First-principles data

4H-SiC (P63mc), Cl on C's site, 4H polytype, charge +2, spin 1/2, on the hexagonal site of C, about Cs symmetry, nucleus: Cl with 4 Si at 2.26 to 2.50 Å, part of the defect, 2.5 Å from the atom with the most spin / r2SCAN on HSE06 geometries (remark: the isotropic part lacks core polarization; in a test radical the isotropic part was over 25% off the all-electron value) / ³⁵Cl isotropic hyperfine coupling constant 64.2 MHz / b(³⁵Cl) (with A∥ = a + 2b) 1.72 MHz